First-principles data

We ran r2SCAN on NaRhSe₂ in R-3m and found that its directionally averaged hole effective mass (harmonic mean) is 1.607 m0. When Sr3TiGeO7 in I4mm (on the lattice of Sr3TiSnO7) is calculated with HSE06 (remark: doubtful), the directionally averaged hole effective mass (harmonic mean) is 1.617 m0. When K7Au5Sb4O16 in P2 is calculated with r2SCAN, the directionally averaged hole effective mass (harmonic mean) is 2.406 m0. We ran rev-vdW-DF2 on montroydite (HgO) in Pnma (-2.4% biaxial (010) strain at constant perpendicular cell length) (remark: doubtful) and found that its directionally averaged hole effective mass (harmonic mean) is 1.122 m0. We ran rev-vdW-DF2 on Mo₂O₂ICl₇ in P1 ((100) in-plane biaxial strain of -1.5%) (remark: doubtful) and found that its directionally averaged hole effective mass (harmonic mean) is 1.836 m0. We ran r²SCAN+D3(BJ) on Sn₂MgO₃ in Pmn2₁ and found that its directionally averaged hole effective mass (harmonic mean) is 0.488 m0. When C₂H₁₂N₁₂O₄ in C2/c (external pressure of 3 GPa) is calculated with LDA (remark: doubtful), the directionally averaged hole effective mass (harmonic mean) is 7.869 m0. We ran HISS on SrSn₂NiF₈ in P2/m (cell parameters taken from SrCo₂NiF₈) and found that its directionally averaged hole effective mass (harmonic mean) is 1.199 m0 and its largest local magnetic moment (spin contribution) is 1.769 μB. When Pb₃Ti₂SnO₉ in Cm (uniaxial [001] strain of -4.5%, laterally clamped) is calculated with PBEsol, the directionally averaged hole effective mass (harmonic mean) is 0.526 m0, the E_strained − E_unstrained is 23.04 meV atom⁻¹ and the uniaxial stress σ (positive in tension) is -12.85 GPa. We ran LDA on BaSrZr₂O₆ in I-42m (remark: doubtful) and found that its directionally averaged hole effective mass (harmonic mean) is 2.504 m0. We ran r2SCAN on RaAg₂SiS₄ in I222 and found that its directionally averaged hole effective mass (harmonic mean) is 0.474 m0. We ran HSE06 on Pb₂NiF₆ in P-3m1 and found that its directionally averaged hole effective mass (harmonic mean) is 3.816 m0 and its largest local magnetic moment (spin contribution) is 1.786 μB. We ran r2SCAN on PbCd2ZnSe4 in P1 and found that its directionally averaged hole effective mass (harmonic mean) is 0.726 m0. When LaAlTiO₅ in C2/c ((001) in-plane biaxial strain of +3%) is calculated with r2SCAN, the directionally averaged hole effective mass (harmonic mean) is 4.381 m0, the E_strained − E_unstrained is 16.87 meV atom⁻¹ and the average in-plane normal stress (+ tensile, − compressive) is 7.148 GPa. We ran r²SCAN+D3(BJ) on CH3BCl5NSi in P21/m and found that its directionally averaged hole effective mass (harmonic mean) is 3.037 m0. When InGaSSe in Pmn2₁ (+2% biaxial (001) strain at constant perpendicular cell length) is calculated with GLLB-SC (remark: doubtful), the directionally averaged hole effective mass (harmonic mean) is 0.586 m0. When SrZnO₂ in R-3m ((10-10) in-plane biaxial strain of +1%) is calculated with r2SCAN, the directionally averaged hole effective mass (harmonic mean) is 1.417 m0, the E_strained − E_unstrained is 1.539 meV atom⁻¹ and the average in-plane normal stress (+ tensile, − compressive) is 1.398 GPa. When Rb2SnSb2 in Ibam is calculated with r2SCAN, the directionally averaged hole effective mass (harmonic mean) is 0.996 m0, the Voigt–Reuss–Hill shear modulus is 6.04 GPa, the isotropic Young's modulus in the Voigt–Reuss–Hill (VRH) scheme is 16.01 GPa, the Poisson's ratio νH in the Hill approximation is 0.325 and the longitudinal sound velocity vl (polycrystalline) is 2.405 km/s. We ran r2SCAN on NiAs-type BaO in P6₃/mmc (external pressure of 4 GPa) (remark: doubtful: two programs disagree under PBEsol) and found that its directionally averaged hole effective mass (harmonic mean) is 1.102 m0. When AuSbS₂ in Pnma (external pressure of 3 GPa) is calculated with PBEsol, the directionally averaged hole effective mass (harmonic mean) is 0.776 m0 and the median optical transition energy E_med is 2.665 eV. When Li₅PS in P4/mmm is calculated with PBEsol+D3(BJ), the directionally averaged hole effective mass (harmonic mean) is 0.413 m0. When KHBr₂ in R-3m is calculated with AM05, the directionally averaged hole effective mass (harmonic mean) is 1.636 m0, the Voigt–Reuss–Hill shear modulus is 1.63 GPa, the isotropic Young's modulus in the Voigt–Reuss–Hill (VRH) scheme is 4.58 GPa, the single-crystal elastic constant C11 is 9.75 GPa and the single-crystal elastic constant C12 is 6.05 GPa. When Sc₂InGa₂N₅ in I4mm is calculated with r2SCAN, the directionally averaged hole effective mass (harmonic mean) is 0.675 m0 and the median optical transition energy E_med is 5.904 eV. When Na₃LiGa₄C₄ in P-6m2 is calculated with r2SCAN (remark: doubtful: the gap is so narrow that the bands may be inverted), the directionally averaged hole effective mass (harmonic mean) is 0.359 m0. We ran r²SCAN+D3(BJ) on CHF₃ in P6₃ (external pressure of 8 GPa) (remark: doubtful) and found that its directionally averaged hole effective mass (harmonic mean) is 8.365 m0. When SnZrSSe₃ in P2₁/m is calculated with LDA, the directionally averaged hole effective mass (harmonic mean) is 0.687 m0. When C₁₈H₁₆Cl₂N₄Pd in P-1 (external pressure of 1 GPa) is calculated with EV93 (remark: doubtful), the directionally averaged hole effective mass (harmonic mean) is 7.897 m0. When paraelectric BaAl₂O₄ (+2.4% [0001] uniaxial strain) is calculated with r2SCAN (remark: doubtful), the directionally averaged hole effective mass (harmonic mean) is 2.029 m0. We ran rev-vdW-DF2 on SrCaAs₄O₈ in Cm and found that its directionally averaged hole effective mass (harmonic mean) is 1.088 m0 and its median optical transition energy E_med is 7.152 eV. When IrBiSe in P2₁3 (uniaxial [111] strain of +1.6%, laterally clamped) is calculated with r2SCAN, the directionally averaged hole effective mass (harmonic mean) is 0.358 m0, the E_strained − E_unstrained is 3.621 meV atom⁻¹ and the uniaxial stress σ (positive in tension) is 3.367 GPa. When Sc₂GeO₅ in C2/c (-2% [010] uniaxial strain) is calculated with r2SCAN (remark: doubtful), the directionally averaged hole effective mass (harmonic mean) is 2.955 m0. We ran LDA on Ba2TlSbO6 in R-3 and found that its directionally averaged hole effective mass (harmonic mean) is 1.814 m0.